DFT results

Q: What does r2SCAN + SOC give for holes in Cu2HgGeSeS3 (Cm) (remark: The undoped crystal's own electrons and holes change the coefficient by 10 μV/K or more up to 10¹⁸ per cm³ at 300 K, up to 10¹⁹ at 600 K and up to 10²⁰ at 900 K, and the second set's often at heavier doping and lower temperature too. Those values, of which some even have their sign reversed, hang on the gap, and on giving electrons and holes the same relaxation time. r2SCAN usually makes a gap too narrow. HSE06 gives these bands a gap of 0.95 eV)?
A: The maximum PF/τ at 300 K is 16 ×10¹⁰ W/(m K² s), the maximum PF/τ at 600 K is 46 ×10¹⁰ W/(m K² s) and the maximum PF/τ at 900 K is 71 ×10¹⁰ W/(m K² s).

Task: estimate the r2SCAN+U result for LiCo2O4 (P2/m) (600 K).
Answer: median phonon mean free path for heat conduction 6.0 nm, median velocity of the phonons responsible for heat conduction 4.8 km/s and median heat-carrier lifetime 1.3 ps

Q: What does DFT-r2SCAN give for MoCr2Si6 (C222) (at 300 K)?
A: The frequency at which the normalised accumulated lattice thermal conductivity for 100 nm crystallites reaches 50% is 165 cm⁻¹ and the frequency at which the normalised accumulated lattice thermal conductivity for 100 nm crystallites reaches 90% is 307 cm⁻¹.

Q: What does DFT-r2SCAN give for IrAsS (Pca21)?
A: The C44 is 101 GPa, the C55 is 98.9 GPa and the C66 is 101 GPa.

Q: What does HSE06 + SOC give for mobile electrons in Ti3B4 (Immm)?
A: The 600 K Seebeck coefficient when doped to 1e+18 carriers per cubic centimeter is -2 uV/K, the 600 K Seebeck coefficient when doped to 1e+19 carriers per cubic centimeter is -2 uV/K, the 600 K Seebeck coefficient when doped to 1e+20 carriers per cubic centimeter is -2 uV/K and the 600 K Seebeck coefficient when doped to 1e+21 carriers per cubic centimeter is -3 uV/K.

Task: estimate the DFT-HSE06 result for K2MnCl6 (potassium hexachloromanganate(IV)) (Fm-3m).
Answer: electronic part of the relative permittivity (εel) 3.35, refractive index 1.83, birefringence δ 0.000, optical reflectivity at photon energies below Eg 0.086 and electronic polarizability 24.0 Å³ per formula unit

Task: estimate the r2SCAN and HSE06 result for green phase Y-211.
Answer: electronic part of the relative permittivity (εel) 4.18, lattice contribution to the static dielectric constant 13.4, refractive index 2.04, birefringence δ 0.053, optical reflectivity at photon energies below Eg 0.118 and electronic polarizability 15.1 Å³ per formula unit

Task: estimate the DFT-r2SCAN result for Zn2MnPd2O8 (C2/m) (at 300 K).
Answer: median phonon mean free path for heat conduction 95 nm, median velocity of the phonons responsible for heat conduction 3.6 km/s and median heat-carrier lifetime 23 ps

Task: estimate the DFT-r2SCAN result for AlCr5S8 (F-43m) (remark: without LO-TO splitting).
Answer: highest Γ-point phonon frequency 395 cm⁻¹

Task: estimate the DFT-r2SCAN result for CeHf7O16 (P-1).
Answer: wavenumber of the highest-lying longitudinal polar phonon 780 cm⁻¹

Q: What does r2SCAN+rVV10 give for BaGa2Te2S2 (Cccm) (600 K)?
A: The a-axis κph within one 100 nm crystallite is 1.0 W/mK, the single-grain lattice thermal conductivity κl (b axis, 100 nm grain) is 0.54 W/mK and the c-axis κph within one 100 nm crystallite is 0.43 W/mK.

Q: What does DFT-r2SCAN give for ZnSiAsP (I2_12_12_1)?
A: The minimum silicon–phosphorus bond distance d_min is 2.27 Å, the minimum silicon–arsenic bond distance d_min is 2.35 Å and the minimum zinc–phosphorus bond distance d_min is 2.38 Å.

Q: What does r2SCAN + SOC give for holes in Sr3CaTe4 (Cmmm)?
A: The 600 K Seebeck coefficient when doped to 1e+18 carriers per cubic centimeter is 554 uV/K, the 600 K Seebeck coefficient when doped to 1e+19 carriers per cubic centimeter is 357 uV/K, the 600 K Seebeck coefficient when doped to 1e+20 carriers per cubic centimeter is 173 uV/K and the 600 K Seebeck coefficient when doped to 1e+21 carriers per cubic centimeter is 54 uV/K.

Q: What does HSE06 + SOC give for mobile electrons in NaSn(C2O4)F·H2O (P-1)?
A: The 900 K Seebeck coefficient when doped to 1e+18 carriers per cubic centimeter is -775 uV/K, the 900 K Seebeck coefficient when doped to 1e+19 carriers per cubic centimeter is -576 uV/K, the 900 K Seebeck coefficient when doped to 1e+20 carriers per cubic centimeter is -377 uV/K and the 900 K Seebeck coefficient when doped to 1e+21 carriers per cubic centimeter is -174 uV/K.

Q: What does DFT-r2SCAN give for Tb3NS3 (Pnma)?
A: The rms displacement u_rms of S along [100] at T = 298 K is 0.085 Å, the S rms displacement from equilibrium along b, ⟨u_b²⟩^(1/2), at 298 K is 0.083 Å and the u_rms,∥c(S, 298 K) is 0.096 Å.

Q: What does DFT-HSE06 give for Na4P2S6 (sodium hexathiohypodiphosphate) (C2/m)?
A: The electronic part of the relative permittivity (εel) is 3.64, the refractive index is 1.91, the birefringence δ is 0.117, the optical reflectivity at photon energies below Eg is 0.097 and the electronic polarizability is 30.4 Å³ per formula unit.